crystal, system, theory, remark, result
HfO2 (Pca2₁), "(101) film, ε_biax = -1%, homogeneous ferroelectric switching, oxygen-crossing path, Pbcm intermediate structure", DFT (r2SCAN), not checked against measurements, "transition-state energy for polarization switching, relative to the initial polar state 174.0 meV per formula unit; spontaneous polarization P_s (half the switched charge along c) 68.6 μC/cm²"
gas-phase reaction Hf(NMe2)3(OEt) → HfH(NMe2)3 + MeCHO, -, transition-state theory on PBE0-D3(BJ), not checked against measurements; the saddle lies below the separated products; a lower saddle may have been missed, lg(k∞/s⁻¹) at T = 200 °C -11.4; lg(k∞/s⁻¹) at T = 300 °C -7.2; lg(k∞/s⁻¹) at T = 400 °C -4.2